Calculated properties

Task: estimate the r2SCAN ΔSCF on HSE06 geometries result for an O atom (bonded to 1 N at 1.47 Å, 1 Ga at 1.93 Å and 1 In at 2.25 Å; bonded to the added N; 1.6 Å into the amorphous InGaZnO4 from the interface) at an O vacancy with added N (charge +1; 0.3 Å into the amorphous InGaZnO4 from the interface) in a stack of amorphous SiO2 on amorphous InGaZnO4 (remark: atoms' shifts narrowly missed their lab check; one small model of the interface; includes a wider rearrangement of the stack).
Answer: O 1s CLS vs. mean BE inside defect-free a-InGaZnO₄ 1.53 eV

Task: estimate the HSE06 ΔSCF on r2SCAN geometries result for an O atom (neighbours Ga at 1.83 Å (which has 4 O), Ga at 1.84 Å (4 O), Zn at 1.94 Å (4 O); 2.25 Å from the defect) at an O vacancy (charge 0; the missing O was bonded to 2 Ga and 1 Zn; nearest metals Ga at 1.4 Å, Ga at 1.7 Å, Zn at 2.3 Å, Ga at 3.1 Å and Ga at 3.1 Å) in Ga-Zn-O in the amorphous phase (Ga:Zn at. ratio 2:1) (remark: not checked against measurements; a learned potential made the glass).
Answer: EB(O 1s) − ⟨EB(O 1s, defect-free film)⟩ 0.31 eV

Task: estimate the HSE06 ΔSCF on r2SCAN geometries result for an O atom (neighbours Ga at 1.84 Å (which has 4 O), Zn at 1.87 Å (4 O), Ga at 1.93 Å (3 O); 2.63 Å from the defect) at an O vacancy holding one H (charge -1; as H on metal; the missing O was bonded to 2 Ga and 2 Zn; nearest metals Zn at 1.8 Å, Zn at 2.2 Å, Ga at 2.7 Å, Ga at 3.1 Å and Ga at 3.4 Å) in a-In–Ga–Zn–O with cation ratio In:Ga:Zn = 1:3:6 (remark: not checked against measurements; a learned potential made the glass; it may ionize in a larger cell; metals trap two of the electrons, and in HSE06 such forms are almost never as stable as charge +1; without the cell's charged background, about 0.2 eV higher per unit of positive charge).
Answer: EB(O 1s) − ⟨EB(O 1s, defect-free film)⟩ -0.02 eV

Q: What does r2SCAN ΔSCF on r2SCAN+rVV10 geometries give for an O atom (in C3H9O4Si; bonded to O and C; accepting an H bond from O) of the adsorbed product of the step O-SiMe2(OMe)* + O3 → O-SiMe(OMe)(OOOMe)* (earlier: SiMe2(OMe)2 binds at O-H and loses OMe as MeOH) on (101) surface of α-cristobalite SiO₂ with a single-silanol density of 4.9 nm⁻² (adsorption density 0.61 nm⁻²) (remark: not checked against measurements; the product may have lower forms)?
A: The O 1s binding energy shift relative to O bonded to O in gas-phase O₃ is -1.84 eV, the oxygen 1s binding energy shift excluding final-state relaxation (measured from O bonded to one neighbouring O in O₃ vapour) is -0.29 eV and the O 1s final-state shift with respect to O bound to O in gas-phase O₃ is -1.55 eV.

Task: estimate the r2SCAN ΔSCF on HSE06 geometries result for an O atom (bonded to 2 Si at 1.59 Å with an angle of 164°; 5.7 Å from the defect's centre; 5.9 Å into the amorphous SiO2 from the other interface) at interstitial H (charge +1; 4.8 Å into the amorphous SiO2 from the interface) in a stack of SiO₂/Si(001) stack compressed biaxially by 1.5% (remark: atoms' shifts narrowly missed their lab check; one small model of the interface).
Answer: O 1s core-level shift relative to the same atom in the defect-free structure 0.57 eV

Task: estimate the HSE06 ΔSCF on r2SCAN geometries result for an O atom (neighbours Ga at 1.84 Å (which has 4 O), Zn at 2.04 Å (5 O), Ga at 2.18 Å (5 O), In at 2.27 Å (6 O)) in a-In–Ga–Zn–O with cation ratio In:Ga:Zn = 1:4:1 (defect-free, melt-quenched sample 5) (remark: not checked against measurements; a learned potential made the glass).
Answer: EB(O 1s) − ⟨EB(O 1s, defect-free film)⟩ -0.57 eV

Task: estimate the HSE06 ΔSCF on r2SCAN geometries result for Al substituting for Y complexed with Ge substituting for Y (AlY–GeY) in cubic yttria (space group Ia3̄) (charge +1, on the Y site with 6 O at 2.28 Å and the Y site with 6 O at 2.25 to 2.33 Å, atom: O with 1 Ge at 1.78 Å and 2 Y at 2.37 to 2.38 Å, 1.8 Å from the defect) (remark: such values missed their lab check).
Answer: O 1s binding energy shift with respect to the pristine bulk 0.85 eV

Task: estimate the HSE06 ΔSCF result for an O atom (bonded to 3 Si at 1.75 to 1.92 Å; 4.7 Å from the defect's centre; 0.7 Å into the amorphous Si4O5N2 from the interface) at an N vacancy (charge +1; 1.6 Å into the amorphous Si4O5N2 from the interface) in a stack of Si₄O₅N₂/Si(001) interface (remark: atoms' shifts narrowly missed their lab check; one small model of the interface).
Answer: O 1s CLS vs. mean BE inside defect-free a-Si₄O₅N₂ 1.27 eV